Simulation summary

We ran r2SCAN meta-GGA on the SrLa4Ti4O15(0001) surface (#165) and found that its ionization potential is 5.48 eV.
When the K2OsO2Cl4(1 0 1) surface (#139) is calculated with r²SCAN+rVV10, the ionization potential is 6.14 eV.
When the CaLa4Ti4O15(0001) surface (#165) is calculated with r2SCAN meta-GGA, the ionization potential is 5.45 eV.